DFT results

At the HSE06@PBE level, a freestanding sheet of In$_2$Ga$_4$Se$_3$S$_3$ (space group #8) (1L) shows a computed bandgap energy of 2.70 eV.

At the DFT (PBEsol) level, the (100) surface of CaMnCoP2 (space group I-4m2) (3.8 Å film) (remark: doubtful) shows a computed bandgap energy of 0.00 eV.

At the PW91 level, an Ag dopant on a Cd site (Ag$_{Cd}$) in CdSiN$_2$ (space group #160) (1 in every 7 substituted) (remark: doubtful: it includes the strain energy of another functional's geometry) shows a substitution energy E$_{sub}$ of 1.20 eV.

At the DFT (PBE) level, TiAl$_2$ (space group #65) shows an average DOS within approximately ±0.4 eV of the Fermi level of 0.477 states/eV per atom.

According to DFT (PBEsol), the Ga$_4$AlP$_4$As (11-20) surface (space group #160) (3.9-Å-thick slab) has a mean NN distance of 2.300 Å, a film thickness t from the outermost nuclear positions of 2.638 Å and a smallest interatomic separation of 2.280 Å.

At the DFT-LDA level, Zn$_2$Hg$_2$S$_2$TeSe (space group #6) (remark: doubtful: it includes the strain energy of another functional's geometry) shows an energy relative to the composition-weighted average of ZnHgSSe and ZnHgSTe in their P3m1 forms of 2.065 meV/atom.

According to DFT (PBE), the 211 MAX phase Nb$_2$AlC (11-20) surface (6.2-Å-thick slab) has an average DOS within approximately ±0.2 eV of the Fermi level of 0.691 states/eV per atom.

According to HSE06 hybrid DFT, the Al$_3$As$_2$Sb (100) surface (space group #119) (4.2-Å-thick slab) has a computed lowest direct bandgap of 2.235 eV.

At the DFT (PBE) level, a freestanding sheet of Sb$_4$Se$_3$S$_3$ (remark: doubtful) shows an electron affinity χ of 4.50 eV.

At the MACE-MPA-0 (machine-learned potential) level, AuGaGeTe$_3$Se (space group #1) shows a bulk modulus B$_0$ of 25 GPa.

At the r2SCAN meta-GGA level, the (110) surface of Fe$_3$Al (triiron aluminide) (space group #225) (8.0-Å-thick slab) shows a magnetic moment of 1.85 Bohr magnetons per atom.

At the DFT (PBE) level, the FeNiB$_2$ (010) surface (space group #38) (7.3-Å-thick slab) shows a mean NN distance of 1.934 Å, a film thickness t from the outermost nuclear positions of 5.794 Å and a smallest interatomic separation of 1.734 Å.